{"compound": "hafnium zirconate", "space_group": "Pc", "system": "La at the Zr position (La_Zr), polar orthorhombic phase, Hf and Zr in alternate (001) planes, charge +1, spin 1, about C1 symmetry, nucleus: O with 1 O at 2.08 Å, 2 Hf at 2.20 to 2.31 Å and 2 Zr at 2.22 to 2.27 Å, 6.4 Å from the atom with the most spin", "method": "r²SCAN on HSE06 geometries", "remark": "a lower, rearranged state exists; the defect's images may have set the spin's place; in a test radical the isotropic part was over 25% off the all-electron value", "isotropic hyperfine parameter a for ¹⁷O [MHz]": -42.5, "¹⁷O anisotropic hfi parameter (A∥ − a)/2 [MHz]": -30.7}
{"compound": "indium gallium zinc oxide", "space_group": "P2/m", "system": "vacancy–Sn defect pair (V_In–Sn_In), Ga and Zn ordered in rows, charge -1, spin 1/2, on the In site with 6 O at a mean 2.19 Å and the In site with 6 O at a mean 2.19 Å, about C1 symmetry, nucleus: O with 1 Zn at 2.02 Å and 2 In at 2.23 Å, with the most spin", "method": "PBEsol on HSE06 geometries", "isotropic hyperfine parameter a for ¹⁷O [MHz]": -20.4, "¹⁷O anisotropic hfi parameter (A∥ − a)/2 [MHz]": -81.1, "nuclear quadrupole coupling constant of ¹⁷O [MHz]": -7.77, "∫(ρ↑ − ρ↓) dV over the atom's Voronoi cell [electrons]": 0.569}